First-principles data

| formula | system | functional | remark | result |
|---|---|---|---|---|
| reaction Sc(MeCp)3(g) + SiH3N(CH3)2(g) → ScSi(s) + 3 cyclo[C(CH2)CHCHCHCH](g) + CH3NCH2(g) + 7/2 H2(g) | - | RPBE//rev-vdW-DF2 | this method missed its lab check, putting depositions too far uphill | electronic reaction energy 5.65 eV; reaction free energy with each gas at 1 bar (200 °C) 1.34 eV; reaction free energy with each gas at 1 bar (300 °C) 0.60 eV; reaction free energy with each gas at 1 bar (400 °C) -0.15 eV |
| t-phase Hf0.25Zr0.75O2 (P42/nmc) with 3.12% Mg (cation-site basis) and 1.56% compensating O vacancies (O-site basis) | zero pressure, one Zr24Hf7MgO63 SQS | LDA | the same calculation in r2SCAN+rVV10 missed its lab check | mean static permittivity (at fixed strain) 41.2; lowest principal static permittivity (at fixed strain) 20.6; middle principal static permittivity (at fixed strain) 50.6; highest principal static permittivity (at fixed strain) 52.4 |